First-principles data

With WC, we obtain for a BiInCuCo(1 1 0) slab [Pmc2_1, No. 26] (6.4 Å film) a vacuum work function of 3.87 eV.
Calculations on Pt substituting for Ni in NbNi3Se4 [P-43m] (1 in 12) with r²SCAN+rVV10 yield an energy of substitution of 0.44 eV.
Calculations on Rh2SmB2C [I4/mmm, No. 139] with HSE06 hybrid DFT yield a calculated band gap E_g of 0.00 eV.
With PET-OMat-S (machine-learned potential), we obtain for a neutral silicon antisite on the manganese site (Si_Mn) (14-fold site) in FeMnSi [P3m1, No. 156] (36-atom cell, from the pure elements) (remark: not the ground state) a defect formation enthalpy ΔH_f of -0.31 eV.
With DFT (PBEsol), we obtain for gallium-site indium (In_Ga) in Ga2AuLa [R-3m, No. 166] (1 in 16) a DOS within ~0.4 eV of E_F of 0.473 states/eV per atom.
With TM, we obtain for Al4NiPtCo2 [R-3m, No. 166] a DOS within ~0.4 eV of E_F of 0.334 states/eV per atom, a spin polarisation near the Fermi level of 3.84 % and a maximum spin magnetic moment on a single atom of 1.018 μB.
Calculations on a Ni4Ti(1 1 0) slab [I4/m, No. 87] (4.0 Å film) with MS1 (remark: doubtful: it includes the strain energy of another functional's geometry) yield a surface energy γ of 2.75 J/m^2.
With PBEsol+SOC, we obtain for thallium-site cadmium (Cd_Tl) in TaTl2KSe4 [I-42m, No. 121] (25% Cd) (remark: doubtful) a total spin magnetic moment of the cell of 0.264 μB, a maximum spin magnetic moment on a single atom of 0.065 μB and a largest single-atom μ_orb (magnitude) of 0.006 μB.
Calculations on a RuLiRbF6(11-20) slab [P312, No. 149] (5.3 Å film) with DFT (PBEsol) (remark: doubtful) yield a surface energy γ of 0.65 J/m^2.
Calculations on a Be2MgSe3(0 1 0) slab [Cc, No. 9] (17.3 Å film) with HSE06 hybrid DFT yield an ionization potential of 6.37 eV.
With HSE06 hybrid DFT, we obtain for the (110) surface of K3BP2 [C2/c] (6.2 Å film) a surface energy γ of 0.24 J/m^2.
With rSCAN, we obtain for a neutral potassium self-interstitial (K_i) in Cu3K2CsSb2 [R-3m, No. 166] (32-atom cell, from the pure elements) (remark: doubtful: it includes the strain energy of another functional's geometry) a defect formation enthalpy ΔH_f of 0.74 eV.
With DFT-LDA, we obtain for titanium-site scandium (Sc_Ti) in TiCu2Ag2S4 [I-42m, No. 121] (1 in 4) (remark: doubtful: it includes the strain energy of another functional's geometry) an energy of substitution of 0.41 eV.
Calculations on a neutral He interstitial in La3Te4 [I-43d] (28-atom cell) with HSE06 hybrid DFT yield a DOS within ~0.4 eV of E_F of 0.606 states/eV per atom.
Calculations on HgCdMg2Se4 [P3m1, No. 156] with DFT (PBEsol) yield a volume of 27.3 A^3/atom.
With DFT (PBEsol), we obtain for the (100) surface of TiIrAu [C2/m] (17.4 Å film) a surface energy γ of 2.18 J/m^2.
Calculations on a HgCd2SSe2(1 0 0) slab [Cmc2_1, No. 36] (12.8 Å film) with PET-MAD-S 1.6 (machine-learned potential) yield a surface energy γ of 0.33 J/m^2.
Calculations on a sheet of BiSb3S2Te4 [Pm, No. 6] (2 layers) with rev-vdW-DF2 yield a calculated lowest direct bandgap of 0.522 eV.
Calculations on a Ga2Zn2SrBa2(11-20) slab [R-3m, No. 166] (4.5 Å film) with optB88-vdW yield a DOS within ~0.2 eV of E_F of 0.916 states/eV per atom.
With DFT (PBEsol), we obtain for a (100) film of Ag2Sn (about 7 Å thick, with In for the outermost Sn) (remark: doubtful) a vacuum work function of 4.11 eV.
Calculations on titanium-site tantalum (Ta_Ti) (next to 6 V) in V7Ti5 [P-3m1, No. 164] (1 in 15) with DFT (PBEsol) yield an energy of substitution of -0.31 eV.
With r²SCAN+D3(BJ), we obtain for germanium-site tin (Sn_Ge) (4-fold site) in Au4MgSr2Ge3 [C222, No. 21] (1 in 9) an energy of substitution of -0.35 eV.
Calculations on Pt substituting for Co (next to 4 Co, 4 Ru and 4 Ta) in Ta2Ru3Co3 [P4mm] (1 in 12) with r²SCAN+rVV10 yield a DOS within ~0.4 eV of E_F of 0.961 states/eV per atom.
Calculations on an In4P2AsSb(11-20) slab [P3m1, No. 156] (8.6 Å film) with vdW-DF2 (remark: doubtful: it includes the strain energy of another functional's geometry) yield a surface energy γ of 0.36 J/m^2.